First-principles data

low-density a-InGaZnO4 (ρ = 4.75 g/cm³), Ga atom (bonded to 4 O; to 5 O without the defect; 2.18 Å from the defect) at an O vacancy holding one H (charge +1; as H on metal; the missing O was bonded to 1 In, 1 Ga and 2 Zn; nearest metals Zn at 1.7 Å, Zn at 1.9 Å, Ga at 2.2 Å, In at 2.5 Å and Zn at 3.1 Å) by LAK on r²SCAN geometries (remark: such values missed their lab check; a learned potential made the glass) => ⁷¹Ga NMR quadrupolar coupling parameter C_Q 32.2 MHz